| Formula | Symmetry | Case | Theory | Remark | Harmonic mean of the directional hole effective masses [m_e] |
|---|---|---|---|---|---|
| monoclinic BaSeS | Cc | - | PBE | doubtful | 1.415 |
| cubic RbKPtCl6 | F-43m | - | SCAN | - | 2.643 |
| monoclinic PbSeO3 | P2_1/m | two-dimensional (2D) nanosheet, 3 ML | rVV10 | doubtful | 2.671 |
| monoclinic InGaAlP3 | Cm | - | WC | - | 0.231 |